Simulation summary

With an estimate of the branch point (r2SCAN), we obtain for rhombohedral BiMgZnInO6 (R3) a height of the branch point above the valence-band top of 2.75 eV.
Calculations on orthorhombic Mg2Zn2InNS4 (Pca2_1) with an estimate of the branch point (r2SCAN) yield a height of the branch point above the valence-band top of 1.76 eV.
With an estimate of the branch point (r2SCAN+rVV10), we obtain for Cd16O3S13 (P-4m2) a height of the branch point above the valence-band top of 1.49 eV.
With an estimate of the branch point (r2SCAN), we obtain for rutile germanium dioxide a height of the branch point above the valence-band top of 2.79 eV.